{"compound": "GaB5N5P", "space_group": "P3m1", "system": "-1.2% biaxial strain in the (0001) plane", "method": "PBE", "volume [A^3/atom]": 7.6}
{"compound": "orthorhombic BST50", "space_group": "Amm2, no. 38", "method": "PET-OMAD-S (machine-learned potential)", "volume [A^3/atom]": 12.3}
{"compound": "monoclinic Ge1 Hf2 Si3 Zr2", "space_group": "Pm, no. 6", "method": "PBEsol", "D_calc [g cm⁻³]": 8.405, "mean nearest-neighbor separation [angstrom]": 2.581, "cell length a [angstrom]": 5.273, "unit cell dimension b [angstrom]": 3.746, "lattice parameter c [angstrom]": 7.442, "angle between the a and c axes of the conventional cell [degrees]": 110.6}
{"compound": "orthorhombic Mo3 Se8 Ta1", "space_group": "Imm2, no. 44", "system": "ε_biax = +0.5% in the (010) plane", "method": "PBE+D3(BJ)", "strain-induced change in total energy [meV atom⁻¹]": 0.591, "mean in-plane normal stress in the tension-positive convention [GPa]": 1.048}
{"compound": "orthorhombic Cd3 S1 Se1 Te1", "space_group": "Imm2, no. 44", "method": "HSE06@PBE", "calculated smallest direct gap [eV]": 1.268}
{"compound": "tetragonal Mn1 O4 Sr2", "space_group": "I4/mmm, no. 139", "system": "uniaxially strained by +1% along [110]", "experiment": "unstrained Mn1 O4 Sr2 (K2MgF4 type, I4/mmm): a = 3.79, c = 12.43 Å", "method": "r2SCAN", "cell length a [angstrom]": 3.803, "lattice parameter c [angstrom]": 12.48, "D_calc [g cm⁻³]": 5.412, "mean nearest-neighbor separation [angstrom]": 2.084, "smallest first-neighbour distance of oxygen [angstrom]": 1.901, "first-shell O bond distance (max.) [angstrom]": 1.938}
{"compound": "ε-TiH2", "space_group": "I4/mmm", "method": "PBEsol", "product of resistivity and electron mean free path along the c direction [10⁻¹⁶ Ω m²]": 13.73, "total energy relative to the CaF₂-type structure [meV atom⁻¹]": -2.71}
{"compound": "WSeTe", "system": "sheet, +0.5% uniaxial strain along a shortest lattice vector", "method": "HSE06@PBE", "calculated band gap [eV]": 1.86}